First-principles data

Q: What does r2SCAN give for an O atom (bonded to 3 In and 1 Zn; 3.06 Å from the defect) at interstitial H (charge -1; as H on metal; nearest metals In at 1.8 Å, In at 1.9 Å, Zn at 2.9 Å, In at 3.0 Å and In at 3.2 Å) in amorphous InZnO_x (In/Zn = 2/1) (remark: such values missed their lab check; a learned potential made the glass; usually not the lowest form at this charge; the sign means little, as η is near 1)?
A: The C_Q(¹⁷O) is -1.44 MHz and the quadrupolar asymmetry parameter η_Q is 0.98.

Task: estimate the LDA result for polar orthorhombic (Pca21) HfO2 with Ba on 6.25% of the cation sites and Mo on 6.25% of the cation sites (stress-free, one quasi-random Hf28Ba2Mo2O64 cell, uniform polarization reversal with oxygen crossing the cation planes, through Pbcm) (remark: not checked against measurements).
Answer: polarisation switching barrier 124.3 meV per formula unit, ΔE between final and initial polarization states, E_final − E_initial, with dopants kept on their original sites 4.0 meV per formula unit and ferroelectric polarization P_s along c, half of the total reversal 2P_s 68.4 μC cm⁻²

Q: What does rev-vdW-DF2 give for the reaction Ru(acac)2(CO)2* + H* → Ru(acac)(CO)2* + Hacac* on Ru(10-11) (Hacac: acetylacetone (enol), acac: acetylacetonate) (remark: this method puts whole depositions too far uphill)?
A: The ΔE of reaction with adsorbates at infinite separation is -0.41 eV.

Q: What does rev-vdW-DF2 give for the band of the bend of IrH bonded to 9 Ir (mixed with the rock of GeH3 bonded to Ir; the higher in wavenumber of 2 such; one mode per cell) at the reacting site after the step GeH4 → GeH3* + H* on bare Ir(111) (1.0 nm² cell) (remark: such values missed their lab check in r2SCAN+rVV10; the product may have lower forms)?
A: The vibrational frequency in the harmonic approximation is 426 cm-1.